Relaxed structures from a DFT study of the reaction Si3H8* → SiH3SiHSiH3* + H* on Si-terminated tetragonal MoSi2(112) precovered with 4.0 N(CH3)2 per nm²

They can include metastable forms and reference structures, such as a clean host or a free molecule. Learned potentials proposed many of the starting structures, and made any amorphous part.

A slab (C10H30Mo24N5Si60), relaxed in rev-vdW-DF2 with the first 48 atoms held:
129
Lattice="12.8556 0 0 -3.222 9.6417 0 0 0 30" pbc="T T F"
Si 3.178 3.18 6
Si 9.606 3.18 6
Si -0.039 6.394 6
Si 6.389 6.394 6
Si 3.172 9.608 6
Si 9.6 9.608 6
Si 5.609 2.397 6.673
Si 12.036 2.397 6.673
Si 2.392 5.611 6.673
Si 8.82 5.611 6.673
Si -0.825 8.825 6.673
Si 5.603 8.825 6.673
Mo 1.581 1.583 7.321
Mo 8.009 1.583 7.321
Mo 4.793 4.797 7.321
Mo 11.22 4.797 7.321
Mo 1.576 8.011 7.321
Mo 8.004 8.011 7.321
Si 3.982 0.769 7.968
Si 10.41 0.769 7.968
Si 0.765 3.983 7.968
Si 7.193 3.983 7.968
Si 3.977 7.197 7.968
Si 10.404 7.197 7.968
Si 3.196 3.199 8.641
Si 9.624 3.199 8.641
Si -0.02 6.413 8.641
Si 6.407 6.413 8.641
Si 3.191 9.627 8.641
Si 9.619 9.627 8.641
Mo 5.597 2.385 9.289
Mo 12.024 2.385 9.289
Mo 2.38 5.599 9.289
Mo 8.808 5.599 9.289
Mo -0.836 8.813 9.289
Mo 5.591 8.813 9.289
Si 1.57 1.571 9.937
Si 7.997 1.571 9.937
Si 4.781 4.785 9.937
Si 11.209 4.785 9.937
Si 1.564 7.999 9.937
Si 7.992 7.999 9.937
Si 4 0.787 10.609
Si 10.428 0.787 10.609
Si 0.784 4.001 10.609
Si 7.212 4.001 10.609
Si 3.995 7.215 10.609
Si 10.423 7.215 10.609
Mo 9.622 3.196 11.25
Mo 6.412 6.41 11.241
Mo 3.2 3.194 11.255
Mo -0.025 6.418 11.259
Mo 3.19 9.626 11.254
Mo 9.621 9.621 11.252
Si 8.828 5.62 11.844
Si 5.615 2.397 11.868
Si 12.043 2.408 11.868
Si 2.397 5.619 11.872
Si -0.825 8.837 11.879
Si 5.598 8.838 11.876
Si 4.79 4.777 12.741
Si 11.233 4.778 12.746
Si 1.589 8.005 12.747
Si 8.006 8.012 12.719
Si 1.584 1.565 12.775
Si 8.004 1.562 12.774
Mo 10.447 0.798 13.13
Mo 0.795 4.006 13.129
Mo 7.228 4.012 13.146
Mo 4.01 7.211 13.119
Mo 4.021 0.799 13.154
Mo 10.432 7.23 13.156
Si 3.183 3.14 13.836
Si 9.622 3.108 13.842
Si 6.384 6.349 13.805
Si 0.004 6.358 13.835
Si 9.603 9.578 13.841
Si 3.198 9.534 13.855
Si 8.977 5.534 14.286
Si 5.77 2.347 14.49
Si -0.64 2.362 14.476
Si 2.652 5.495 14.491
Si -0.597 8.733 14.503
Si 5.917 8.667 14.48
N 5.85 2.375 16.231
N -0.789 2.486 16.205
N 2.633 5.568 16.238
H 2.131 7.617 16.211
N 5.926 8.611 16.235
N -0.847 8.74 16.241
H 2.335 1.208 16.287
H 7.143 4.032 16.276
H 0.231 4.326 16.296
H 10.958 0.703 16.441
H 8.253 0.869 16.369
H 4.657 0.659 16.501
H -1.074 6.654 16.47
H 6.946 6.79 16.545
H 3.082 3.54 16.567
C 1.972 0.349 16.87
H 0.869 0.429 16.93
C -0.454 3.714 16.901
H 5.197 6.702 16.904
C 2.272 6.795 16.928
H -2.51 7.602 16.944
C -1.398 7.592 16.942
C 5.099 9.573 16.942
C 11.19 1.632 16.981
C 6.637 3.346 16.97
C 6.094 7.355 16.953
C 5.141 1.449 17.093
H -1.365 4.313 17.114
C 2.947 4.474 17.132
H 4.068 9.197 17.091
H 10.233 2.147 17.206
H 1.328 6.666 17.493
H 7.405 2.844 17.592
H 5.999 3.944 17.649
H 4.365 1.967 17.688
H 3.884 4.671 17.69
H 3.056 7.095 17.651
H 5.836 0.973 17.81
H 8.75 0.158 17.936
H 2.378 0.417 17.897
H 11.662 1.369 17.947
H 0.028 3.487 17.87
H 2.145 4.317 17.877
H -1.054 7.591 17.993
H 6.311 7.565 18.015
